Simulation summary

When Y$_5$SnSe$_4$ in I4/m is calculated with PBEsol, the mean density of states in a window of roughly ±0.2 eV centred on E$_F$ is 0.418 states/eV per atom, the G$_H$ is 41.87 GPa, the VRH-averaged elastic modulus E is 106.6 GPa, the elastic stiffness coefficient c$_{11}$ is 171.3 GPa, the elastic stiffness coefficient c$_{12}$ is 43.59 GPa and the elastic stiffness coefficient c$_{13}$ is 18.25 GPa.

We ran PBEsol on the (100) surface of Ag7Cu2 in P-1 (4.8 Å film) (remark: doubtful: a label or description may not fit the structure that was computed) and found that its mean density of states in a window of roughly ±0.2 eV centred on E$_F$ is 0.332 states/eV per atom.